Computed values

RbGaAl2As2Te2 (I-4m2); HSE06+D3; magnetic moment 0.00 μ_B/atom
HfO4Zr (No. 50); HSE06; calculated band gap Eg 5.95 eV
Sr5Bi2Te2 (R3); r2SCANh; calculated minimum direct band gap 2.11 eV; calculated band gap with SOC 1.66 eV; crystallographic density Dx 5.46 g/cm³; energy above the convex hull of competing phases 38 meV atom⁻¹
ScSe3TlZn (No. 63); HSE06; lowest energy change on exchanging the positions of two dissimilar atoms 1.42 eV
MgNNa3O6P2 (No. 4), nonmagnetic calculation; r2SCAN+rVV10; calculated band gap Eg 4.66 eV
Zr13Hg6N8 (P-3m1), (0001) surface; r2SCAN; surface energy σ 0.84 J m⁻²
Cu8I4Te4Ti (No. 216); PBEsol; shear modulus 19 GPa; Young's modulus 52 GPa
Na4Au2Se (I4/mmm); r2SCAN+rVV10; crystallographic density Dx 5.89 g/cm³; energy above the convex hull of competing phases 82 meV atom⁻¹; atomisation energy per atom 2.75 eV per atom; DOS at the Fermi level 0.05 per eV per atom